Simulation summary

At the r²SCAN+D4 level, Bi₂S₂BrI (Pmm2) (keeping the Lu₂S₂BrI lattice) shows a calculated VBM–CBM gap of 1.9 eV.

At the vdW-DF3-opt1 level, K₂ScH₅ (P4/mmm) (remark: without LO-TO splitting) shows a top zone-centre optical mode of 1660 cm⁻¹.